Simulation summary

Al(iPr)3 adsorbed on α-cristobalite SiO2(101) with 4.9 single silanols per nm², coverage 0.61 per nm², intact; r2SCAN+rVV10 (remark: this method missed its lab check); electronic adsorption energy ΔE_ads, exothermic negative: -1.45 eV
Ni(tmeda)Cl2 adsorbed on Al/Ni-terminated NiAl(110), tmeda: tetramethylethylenediamine; RPBE//rev-vdW-DF2 (remark: the same calculation in rev-vdW-DF2 missed its lab check; may be bound too weakly, as this method favours another spin); adsorbate binding energy (negative = attractive): -0.08 eV; formation energy (reference states: Ni(s), CH4(g), NH3(g), HCl(g), H2(g)): 6.76 eV